When GaAsO4 in P21/c, #14 is calculated with r2SCAN+rVV10, the density is 6.13 g/cm³, the energy above competing phases is -64 meV/atom and the cohesive energy is 4.62 eV/atom. As measured, GaAsO4 (hexagonal, P3121) has a density of 4.2 g/cm³. When Y8AlSi2O16(AsO4) in P1, #1 is calculated with r²SCAN, the shear modulus is 56 GPa and the Young's modulus is 149 GPa. When Zn2WO4 in C2/c is calculated with r2SCAN+U, the formation energy is -1.71 eV/atom. We ran PBEsol on ZrRuBeSi in F-43m, #216 and found that its bulk modulus is 187 GPa. When Sr2Bi2O5 in Pnma is calculated with r2SCAN+rVV10, the bulk modulus is 55 GPa. When PbO2 in I41/amd, #141 is calculated with r²SCAN, the shear modulus is 26 GPa and the Young's modulus is 72 GPa. We ran r²SCAN on LuYSc2O6 in R-3 and found that its shear modulus is 77 GPa and its Young's modulus is 200 GPa. We ran r²SCAN on MgZrF6 in R-3, #148 and found that its density is 3.15 g/cm³, its energy above competing phases is -3 meV/atom and its cohesive energy is 5.54 eV/atom.